First-principles data

* isolated S adatom on Al(100): transition-state theory on r2SCAN+rVV10 (remark: this method missed its lab check on barriers) rate per path of hopping in the easiest direction (25 °C) 5.8e+09 s⁻¹, rate per path of hopping in the easiest direction (100 °C) 2.1e+10 s⁻¹, rate per path of hopping in the easiest direction (250 °C) 9.5e+10 s⁻¹
* a single Pt adatom on Rh(111) under 1.5% of biaxial compression: transition-state theory on RPBE with PBEsol's prefactor (remark: not checked against measurements) rate per path of hopping in the easiest direction (25 °C) 1.7e+09 s⁻¹, rate per path of hopping in the easiest direction (100 °C) 6.5e+09 s⁻¹, rate per path of hopping in the easiest direction (250 °C) 3.1e+10 s⁻¹, rate per path of hopping in the easiest direction (400 °C) 7.4e+10 s⁻¹
* isolated B adatom on Ta(110): transition-state theory on r2SCAN+rVV10 (remark: this method missed its lab check on barriers) rate per path of hopping in the easiest direction (25 °C) 6.5e-06 s⁻¹, rate per path of hopping in the easiest direction (100 °C) 0.028 s⁻¹, rate per path of hopping in the easiest direction (250 °C) 390 s⁻¹, rate per path of hopping in the easiest direction (400 °C) 79000 s⁻¹
* atomic P on a single HfS2 sheet (1T polytype, isolated adatom): transition-state theory on PBEsol (remark: the same calculation in r2SCAN+rVV10 missed its lab check on barriers; the prefactor is assumed, and may be tenfold off; only a scale, as the barrier is under 3 kT) rate per path of hopping in the easiest direction (400 °C) 8.7e+11 s⁻¹
* a single W adatom on Cu(111) with Zr in a quarter of its top layer: transition-state theory on r2SCAN+rVV10 (remark: not checked against measurements; the adatom is metastable, as it's lower once it enters or rearranges the surface; the added element's arrangement is assumed; only a scale, as the barrier is under 3 kT) rate per path of hopping in the easiest direction (25 °C) 6.1e+10 s⁻¹, rate per path of hopping in the easiest direction (100 °C) 1.1e+11 s⁻¹, rate per path of hopping in the easiest direction (250 °C) 2.2e+11 s⁻¹, rate per path of hopping in the easiest direction (400 °C) 3.2e+11 s⁻¹